calcium lead sulfide (CaPb4S5) (I4/m), neutral Ca on the Pb site, 40-atom cell, from the pure elements by r2SCAN+rVV10+SOC (remark: doubtful: it includes the strain energy of another functional's geometry) => formation energy -3.7 eV
LiScPdSn intermetallic (F-43m), neutral missing Sc atom, 32-atom cell, from the pure elements by HSE (remark: doubtful: it includes the strain energy of another functional's geometry) => formation energy 1.5 eV